{"formula": "trigonal thallium lithium chromium hydride Tl2LiCrH6", "sg": "No. 164", "xc": "GGA-PBEsol", "Hill shear modulus [GPa]": 5.23, "Young's modulus (Voigt–Reuss–Hill average) [GPa]": 14.43, "elastic constant C11 [GPa]": 32.51, "elastic constant C12 [GPa]": 12.86, "elastic constant C13 [GPa]": 6.72, "elastic constant C33 [GPa]": 66.99}
{"formula": "orthorhombic zinc mercury selenide Zn3HgSe4", "sg": "No. 42", "case": "Amm2-ordered", "xc": "SevenNet-0 (machine-learned potential)", "ΔE_f [eV atom⁻¹]": -0.6}
{"formula": "Mg3HgTeSe3", "sg": "R3m", "xc": "HSE", "lattice constant a [Å]": 8.669, "lattice parameter c [Å]": 10.58, "crystallographic density D_x [g/cm3]": 4.617, "average nearest-neighbour interatomic distance [Å]": 2.624}
{"formula": "1T-Lu2CCl2", "sg": "No. 164", "xc": "mBEEF", "electron effective mass [m0]": 0.48}
{"formula": "orthorhombic VTe2 (vanadium ditelluride)", "sg": "No. 58", "case": "lattice fixed to that of MnTe2", "xc": "HSE", "calculated band-gap energy [eV]": 0.0}
{"formula": "Na4K2I5Cl", "sg": "C2/m", "case": "+1.2% shear strain between [010] and [001]", "xc": "DSH", "remark": "doubtful: the differences between the cells may be largely numerical noise or rounding", "calculated smallest valence-to-conduction band gap at the same k-point [eV]": 5.886}
{"formula": "BaZrPbO5", "sg": "C2/c", "case": "-0.5% biaxial strain in the (100) plane", "xc": "r²SCAN", "reciprocal of the direction-averaged inverse hole effective mass [m0]": 0.744, "E_strained − E_unstrained [meV/atom]": 0.690, "average in-plane stress (tensile positive) [GPa]": -1.019}
{"formula": "tetragonal CaMg2Ag4 intermetallic", "sg": "No. 139", "xc": "r²SCAN", "ΔE_f [eV atom⁻¹]": -0.2}